crystal, symmetry, lab value, theory, ρ [g/cm3], decomposition energy (negative if stable) [meV atom⁻¹], E_coh per atom [eV/atom]
AgAsS2, R-3, density 4.7 g/cm³ (trechmannite), r2SCAN+rVV10, 4.82, -15, 3.27